Calculated properties

When Zr2Nb2Fe4As3P in Pm is calculated with HSE03 (remark: doubtful: it includes the strain energy of another functional's geometry), the energy of mixing ΔE_mix (reference states: ZrNbFe2P2 and ZrNbFe2As2, both in space group Pmn21) is 6.056 meV atom⁻¹.